Simulation summary

| compound | case | method | remark | log10(k_rev/s⁻¹) at 300 °C, per site at unit coverages |
|---|---|---|---|---|
| step in which adsorbed Ru(CO)5 and adsorbed O react to give adsorbed Ru(CO)4 and adsorbed CO2 on Ru(0001) | - | harmonic transition-state theory on RPBE//rev-vdW-DF2 | only an estimate, as no saddle converged; a reactant or product has no intact minimum | 5.1 |
| CH3OH* dissociation into CH3* and OH* on F-precovered Mo(110) (7.1 F/nm²) | 1.12 nm² surface supercell | harmonic transition-state theory on optB88-vdW//rev-vdW-DF2 | the same calculation in rev-vdW-DF2 missed its lab check on clean surfaces' barriers; the layer rearranges into a higher form than its reference, and a lower one may exist; the barrier may be too high, as the path starts above the reactants' lowest state | -6.9 |
| bond scission in SiICH3* yielding SiCH3* + I* on hexagonal MoSi2(10-11) terminated by Si atoms | - | harmonic transition-state theory on optB88-vdW//rev-vdW-DF2 | the same calculation in rev-vdW-DF2 missed its lab check on barriers; the surface itself rearranges | 5.4 |